[r2SCAN] half-Heusler PtSnTh: rms displacement along one axis at 298 K (Th) = 0.071 Å, rms displacement along one axis at 298 K (Pt) = 0.089 Å, rms displacement along one axis at 298 K (Sn) = 0.078 Å